Calculated properties

With HSE06 hybrid DFT, we obtain for NaScV2O7 (C2) a calculated band gap of 4.71 eV. With r2SCAN meta-GGA, we obtain for Zr6Bi2Sb (P-62m) a reflectance (450 nm) of 37 %, a reflectance (550 nm) of 53 %, a reflectance (633 nm) of 59 % and a reflectance (650 nm) of 61 %. With r2SCAN+rVV10, we obtain for Cs8AuI4Cl3 (R-3m) a mean Bader charge (Cs) of 0.82 e, a mean Bader charge (Au) of -0.78 e, a mean Bader charge (I) of -0.81 e and a mean Bader charge (Cl) of -0.86 e. Calculations on Y3RhPd2Sn3 (P-62m) with r2SCAN meta-GGA yield a reflectance (450 nm) of 47 %, a reflectance (550 nm) of 46 %, a reflectance (633 nm) of 46 % and a reflectance (650 nm) of 47 %. Calculations on Au₂AgAl (P4/mmm) with r2SCAN meta-GGA yield an absorption of a small sphere in water (400 to 700 nm) of 14 μm²/μm³ and an absorption of a small sphere in water (700 to 1350 nm) of 2.5 μm²/μm³. With r2SCAN+U, we obtain for RbMn₂PuBr₈ (P-3) a site moments (Mn) of 4.37 μB and a site moments (Pu) of 4.85 μB. Calculations on Rb2NdTbS4 (P2/m) with r2SCAN+rVV10 yield a mean electron effective mass of 0.58 m_e. Calculations on BiIrO₄ (P2₁/c) with r2SCAN meta-GGA yield a resistivity times mean free path along worst axis of 75.3 ×10⁻¹⁶ Ω m². With r2SCAN meta-GGA, we obtain for Na₂Al₂SiS₆ (Cc) a formation energy of -1.26 eV/atom. With r2SCAN+rVV10, we obtain for Ag₂SnBi (Pbcm) a permittivity at 633 nm (ε1) of -22 and a permittivity at 633 nm (ε2) of 17. With r2SCAN+rVV10, we obtain for MnPdSb₆ (C2/m) a mean Bader basin volume (Mn) of 13.7 Å³, a mean Bader basin volume (Pd) of 20.3 Å³ and a mean Bader basin volume (Sb) of 29.2 Å³. Calculations on SrMgRh (P4/nmm) with r2SCAN meta-GGA yield a states at the Fermi level of 0.60 per eV per atom. With r2SCAN meta-GGA, we obtain for BaPbAl4O8 (Imm2) a mean Bader charge (Ba) of 1.66 e, a mean Bader charge (Pb) of 1.43 e, a mean Bader charge (Al) of 2.56 e and a mean Bader charge (O) of -1.67 e. Calculations on La₃YAu₂ (Pmc2₁) with r2SCAN meta-GGA yield a states at Fermi level with spin-orbit coupling of 0.84 per eV per atom. Calculations on Y₃Sc₂Mg₃ (Immm) with r2SCAN meta-GGA yield a calculated band gap of 0.00 eV. With r2SCAN+U, we obtain for Ce₅Zr₂O₁₂ (C2/m) a net magnetic moment of 0.21 μB/atom.